## amorphous HfO2 with 6.7 OH per nm², reaction [C8H17S]* + Hf(NMe2)4 → NMe2* + [C8H17S]Hf(NMe2)3 (Hf(NMe2)4 = tetrakis(dimethylamido)hafnium) at a full inhibitor layer of 1-octanethiol (bound by OctSH + OH* → C8H17S* + H2O; 4.2 per nm²), 1.19 nm² cell, gas at 10 Pa
transition-state theory on ωB97M-V//r2SCAN+rVV10 results
remark: not checked against measurements; a higher saddle may lie on the way; from a constrained structure, not a true saddle; one patch of a glass that a learned potential made; the separated products may be too high; with estimated vibrations
log10 of the net turnover frequency in s⁻¹ at 150 °C, neglecting competing reactions: -30.0
log10 of the net turnover frequency in s⁻¹ at 250 °C, neglecting competing reactions: -25.7
log10 of the net turnover frequency in s⁻¹ at 350 °C, neglecting competing reactions: -22.8

## clean TiN(100), reaction Mo(cht)(CO)3 → Mo(cht)(CO)2* + CO* (Mo(cht)(CO)3 = tricarbonyl(cycloheptatriene)molybdenum) at a full inhibitor layer of trimethoxy(propyl)silane (bound by Si(nPr)(OMe)3 → SiC5H13O2* + CH3O*; 1.7 per nm²), 1.78 nm² cell, gas at 10 Pa
transition-state theory on r2SCAN+rVV10 results
remark: not checked against measurements; the product can fall back, so it assumes a further step that takes 1 s; the top may be a constrained point on the way into the layer; with estimated vibrations
log10 of the net turnover frequency in s⁻¹ at 150 °C, neglecting competing reactions: -15.5
log10 of the net turnover frequency in s⁻¹ at 250 °C, neglecting competing reactions: -15.5
log10 of the net turnover frequency in s⁻¹ at 350 °C, neglecting competing reactions: -15.4

## amorphous SiO$_2$ surface bearing 4.1 OH groups per nm², reaction O-H* + Mo(MeCp)(CO)2(NO) → O-Mo(CO)2(NO)* + MeCpH (Mo(MeCp)(CO)2(NO) = dicarbonyl(methylcyclopentadienyl)(nitrosyl)molybdenum) at a full inhibitor layer of (dimethylamino)trimethylsilane (bound by SiMe3(NMe2) + H* → SiC3H9* + C2H7N; 2.8 per nm²), less one molecule per cell,, 1.45 nm² cell, gas at 10 Pa
transition-state theory on r2SCAN+rVV10 results
remark: not checked against measurements; from a constrained structure, not a true saddle; includes a rearrangement of the surface; one patch of a glass that a learned potential made; the slab has a lower form; with estimated vibrations
log10 of the net turnover frequency in s⁻¹ at 150 °C, neglecting competing reactions: -7.7
log10 of the net turnover frequency in s⁻¹ at 250 °C, neglecting competing reactions: -6.4
log10 of the net turnover frequency in s⁻¹ at 350 °C, neglecting competing reactions: -5.6

## clean W(110), reaction SiH3(NiPr2) → SiH3* + NiPr2* (SiH3(NiPr2) = (diisopropylamino)silane) at a full inhibitor layer of butanethiol (bound by BuSH → C4H9S* + ½ H2; 6.1 per nm²), 1.48 nm² cell, gas at 10 Pa
transition-state theory on r2SCAN+rVV10 results
remark: not checked against measurements; from a constrained structure, not a true saddle; the final products' energy is unknown; the inhibitors move aside, over an unknown barrier; with estimated vibrations
log10 of the net turnover frequency in s⁻¹ at 150 °C, neglecting competing reactions: -78.8
log10 of the net turnover frequency in s⁻¹ at 250 °C, neglecting competing reactions: -64.1
log10 of the net turnover frequency in s⁻¹ at 350 °C, neglecting competing reactions: -54.0

## clean Cu(111), reaction HfCl4 → HfCl3* + Cl* at a full inhibitor layer of benzoic acid (bound by PhCOOH → C7H5O2* + ½ H2; 5.4 per nm²), 1.48 nm² cell, gas at 10 Pa
transition-state theory on optB88-vdW//r2SCAN+rVV10 results
remark: not checked against measurements; an inhibitor lifts off the surface, over an unknown barrier; from a constrained structure, not a true saddle; includes a rearrangement of the surface; the inhibitors move aside, over an unknown barrier; the top may be a constrained point on the way into the layer; with estimated vibrations
log10 of the net turnover frequency in s⁻¹ at 150 °C, neglecting competing reactions: -18.0
log10 of the net turnover frequency in s⁻¹ at 250 °C, neglecting competing reactions: -14.3
log10 of the net turnover frequency in s⁻¹ at 350 °C, neglecting competing reactions: -12.1